BK3Sb2 [C2/c, No. 15] / PET-MAD-S 1.6 (machine-learned potential) / bulk modulus: 15 GPa
O4SeSr5 [C2/m, No. 12] / MACE-MPA-0 (machine-learned potential) / bulk modulus: 47 GPa
BeAg2GeTe4 [Ama2] / PET-MAD-S 1.6 (machine-learned potential) / bulk modulus: 43 GPa
Ag2P2Yb [P-3m1, No. 164], keeping the YbZn2P2 lattice / DFT-r2SCAN / bulk modulus: 106 GPa
ReS6V2 [Cm, No. 8], keeping the Ta2ReS6 lattice / rVV10 / bulk modulus: 34 GPa
AgCu3In5 [I-4m2, No. 119] / PET-OMat-S (machine-learned potential) / bulk modulus: 58 GPa
O [Cmcm, No. 63], relaxed from P-1 / optB88-vdW / bulk modulus: 20 GPa [experimental value: O2 (solid): bulk modulus = 3.6 GPa (7 K)]
AgAuIr8 [P2/m, No. 10] / PET-OMat-S (machine-learned potential) / bulk modulus: 258 GPa
Sr4Al5Zn [Amm2] / DFT-r2SCAN / bulk modulus: 25 GPa
FeNiPd [P-6m2, No. 187] / DFT-r2SCAN / bulk modulus: 188 GPa
Rb5AuO2Se [P4/mmm] / DFT-PBEsol / bulk modulus: 24 GPa
Cu2Ga2S3Te [C2, No. 5] / MACE-MPA-0 (machine-learned potential) / bulk modulus: 61 GPa
Ca2Cu4Ge3Sc [P-4m2, No. 115] / DFT-r2SCAN / bulk modulus: 82 GPa
CrRuTa2 [P4/mmm, No. 123] / DFT-HSE06 / bulk modulus: 266 GPa
Mg5S3Se2 [Immm, No. 71] / PET-MAD-S 1.6 (machine-learned potential) / bulk modulus: 73 GPa
HfMgNi4 [F-43m, No. 216] / DFT-r2SCAN / bulk modulus: 172 GPa